{"compound": "Sb_4 on one layer of hexagonal BN (h-BN)", "system": "lowest-lying isomer found, unreacted with the support", "method": "GGA-PBEsol", "remark": "the same calculation in r2SCAN+rVV10 missed its lab check", "average adatom–adatom binding energy per atom of the cluster, isolated-adatom reference (positive = attractive) [eV]": 2.61, "adatom detachment energy (one atom, final state an isolated adatom) [eV]": 4.30, "average binding energy per atom of the supported cluster, free-atom reference (positive = bound) [eV]": 2.65, "E_frag (2 + 2 atoms, fragments adsorbed) [eV]": 3.42}
{"compound": "a 3-atom Mo cluster on bare TiN(111), ending in Ti", "system": "lowest form found, unreacted with the surface", "method": "RPBE", "remark": "the same calculation in r2SCAN+rVV10 missed its lab check; the program warned about an electronic state; the slab's magnetism may be an artefact", "average adatom–adatom binding energy per atom of the cluster, isolated-adatom reference (positive = attractive) [eV]": 0.76, "adatom detachment energy (one atom, final state an isolated adatom) [eV]": 0.81}
{"compound": "4-atom Ag cluster on the bare m-HfO2(-111) surface", "system": "lowest-lying isomer found, unreacted with the support", "method": "GGA-PBEsol", "remark": "the same calculation in r2SCAN+rVV10 missed its lab check", "average adatom–adatom binding energy per atom of the cluster, isolated-adatom reference (positive = attractive) [eV]": 1.11, "adatom detachment energy (one atom, final state an isolated adatom) [eV]": 1.69, "per-atom energy with the bulk metal as zero [eV]": 1.21, "average binding energy per atom of the supported cluster, free-atom reference (positive = bound) [eV]": 1.88, "E_frag (2 + 2 atoms, fragments adsorbed) [eV]": 0.66}
{"compound": "Mn5/Cu(111)", "system": "lowest-lying isomer found, unreacted with the support", "method": "GGA-PBEsol", "remark": "the same calculation in r2SCAN+rVV10 missed its lab check", "average adatom–adatom binding energy per atom of the cluster, isolated-adatom reference (positive = attractive) [eV]": 0.41, "adatom detachment energy (one atom, final state an isolated adatom) [eV]": 0.72, "average binding energy per atom of the supported cluster, free-atom reference (positive = bound) [eV]": 3.26, "E_frag (3 + 2 atoms, fragments adsorbed) [eV]": 1.17}
{"compound": "Au_6 supported on hydroxylated α-Al2O3 (0001) with 15.3 bridging OH/nm²", "system": "lowest-lying isomer found, unreacted with the support", "method": "HSE06+D3(BJ)//r²SCAN+rVV10", "remark": "the same calculation in r2SCAN+rVV10 missed its lab check; a larger cell may hold a lower, longer shape; the flat form isn't level", "average adatom–adatom binding energy per atom of the cluster, isolated-adatom reference (positive = attractive) [eV]": 1.42, "average binding energy per atom of the supported cluster, free-atom reference (positive = bound) [eV]": 2.20, "E_frag (4 + 2 atoms, fragments adsorbed) [eV]": 1.24}
{"compound": "Bi4/Mo(110)", "system": "lowest-lying isomer found, unreacted with the support", "method": "r²SCAN+rVV10", "remark": "this method missed its lab check; a much lower form may have been missed", "average adatom–adatom binding energy per atom of the cluster, isolated-adatom reference (positive = attractive) [eV]": -0.14, "adatom detachment energy (one atom, final state an isolated adatom) [eV]": -0.19, "average binding energy per atom of the supported cluster, free-atom reference (positive = bound) [eV]": 4.26, "E_frag (2 + 2 atoms, fragments adsorbed) [eV]": -0.27}
{"compound": "Zn_5 cluster supported on a WSe2 monolayer", "system": "lowest-lying isomer found, unreacted with the support", "method": "GGA-PBEsol", "remark": "the same calculation in r2SCAN+rVV10 missed its lab check; a larger cell may hold a lower, longer shape", "average adatom–adatom binding energy per atom of the cluster, isolated-adatom reference (positive = attractive) [eV]": 0.35, "adatom detachment energy (one atom, final state an isolated adatom) [eV]": 0.39, "per-atom energy with the bulk metal as zero [eV]": 1.09, "average binding energy per atom of the supported cluster, free-atom reference (positive = bound) [eV]": 0.49, "E_frag (3 + 2 atoms, fragments adsorbed) [eV]": 0.65}
{"compound": "iridium cluster (n = 4) on a bare ZrN(100) substrate", "system": "lowest-lying isomer found, unreacted with the support", "method": "GGA-PBEsol", "remark": "the same calculation in r2SCAN+rVV10 missed its lab check", "average adatom–adatom binding energy per atom of the cluster, isolated-adatom reference (positive = attractive) [eV]": 0.85, "adatom detachment energy (one atom, final state an isolated adatom) [eV]": 1.55, "per-atom energy with the bulk metal as zero [eV]": 1.34, "average binding energy per atom of the supported cluster, free-atom reference (positive = bound) [eV]": 7.04, "E_frag (2 + 2 atoms, fragments adsorbed) [eV]": 1.52}